{"compound": "(101) surface of α-cristobalite SiO2 with a single-silanol density of 4.9 nm⁻²", "system": "etch step (*O)3TiF + H2O(g) → (*O)2TiF(OH)···*OH (H2O adding across the Ti-O back bond; Ti in place of the reacting Si atom), computational cell spanning 1.63 nm² in the surface plane", "method": "HSE06-D3(BJ)//r2SCAN+rVV10", "calculated E_gap (thin slab, incl. surface states, before reaction) [eV]": 6.39, "pre-reaction highest occupied energy level of the slab with respect to vacuum [eV]": -9.16, "LUMO level of the slab before the etch step (E_vac = 0) [eV]": -2.77, "calculated thin-slab bandgap (transition state, surface states included) [eV]": 5.79, "calculated band gap of the thin slab with adsorbed products, including surface states [eV]": 5.90}